First-principles data

perovskite SrTiO3 with 1 Zr for Ti in 4 formula units, (111) film at -2% biaxial strain, space group P1, pseudocubic axes a ≤ b ≤ c; PBEsol (remark: not checked against measurements; for one orientation of the dopants; the cell is polar, so this may be a frozen ferroelectric's response; omits the quantum motion that keeps real SrTiO3 non-polar; includes local shifts around the defects); ionic dipole moment per unit volume from formal charges 8.6 μC cm⁻²